First-principles data

crystal, symmetry, functional, result
triclinic BiHg₂I₂, #2, r2SCAN+rVV10, mean Bi Bader volume 32.7 Å3; mean Hg Bader volume 30.8 Å3; mean I Bader volume 43.0 Å3
NaCa2C3H, P4/mbm, DFT (r2SCAN), mean Na Bader volume 7.8 Å3; mean Ca Bader volume 13.2 Å3; mean C Bader volume 15.9 Å3; mean H Bader volume 10.7 Å3